Crystal, Case, Theory, Remark, Binding energy (positive if bound) relative to a free S atom (charge +1 before and after) [eV], Binding energy (positive if bound) relative to a free S atom (Fermi level at the VBM of Si0.75Ge0.25) [eV]
a Si dangling bond (backed by three Si) with added S near the interface of SiO2 on Si0.75Ge0.25(001) strained to Si, 0.8 Å into the Si0.75Ge0.25 from interface 2, HSE, "one site in one model; the site was built around H, so may be tight; a lower structure may be missing; the passivant also bonds to other atoms; the defect moves or rebonds away from this site; not checked against measurements", 4.31, 4.00